Calculated properties

Q: What does r2SCAN + spin-orbit coupling give for rock salt MgSe?
A: The r²SCAN bandgap including SOC is 2.34 eV.
Experiment gives MgSe (zincblende, F-43m) a band gap of 4.0 eV.

Task: estimate the r2SCAN + spin-orbit coupling result for Li2TiF6 [P42/mnm].
Answer: r²SCAN bandgap including SOC 5.10 eV

Q: What does r2SCAN + spin-orbit coupling give for monoclinic Rb$_2$SrThS$_4$ [P2/m]?
A: The r²SCAN bandgap including SOC is 2.71 eV.

Task: estimate the r2SCAN + spin-orbit coupling result for C7H8FNO2S [P21/c].
Answer: r²SCAN bandgap including SOC 4.01 eV

Q: What does r2SCAN + spin-orbit coupling give for tetragonal Ba$_4$P$_2$O [I4/mmm]?
A: The r²SCAN bandgap including SOC is 0.94 eV.

Q: What does r2SCAN + spin-orbit coupling give for triclinic C$_{24}$H$_{26}$N$_4$O$_6$S$_2$ [P-1]?
A: The r²SCAN bandgap including SOC is 2.01 eV.

Task: estimate the r2SCAN + spin-orbit coupling result for tetragonal KTl(HF$_2$)$_2$ [I422].
Answer: r²SCAN bandgap including SOC 4.70 eV

Task: estimate the r2SCAN + spin-orbit coupling result for C21H17NO [P21].
Answer: r²SCAN bandgap including SOC 2.97 eV

Q: What does r2SCAN + spin-orbit coupling give for C2H12GaN2O11P3 [Cc]?
A: The r²SCAN bandgap including SOC is 5.79 eV.

Task: estimate the r2SCAN + spin-orbit coupling result for monoclinic Ag$_5$BiO$_4$ [P2$_1$/c].
Answer: r²SCAN bandgap including SOC 1.75 eV

Task: estimate the r2SCAN + spin-orbit coupling result for monoclinic Ca$_3$Ga$_2$Sb$_4$ [C2/c].
Answer: r²SCAN bandgap including SOC 0.00 eV

Q: What does r2SCAN + spin-orbit coupling give for orthorhombic Ba$_4$AgCuO$_6$ [Cmcm]?
A: The r²SCAN bandgap including SOC is 1.40 eV.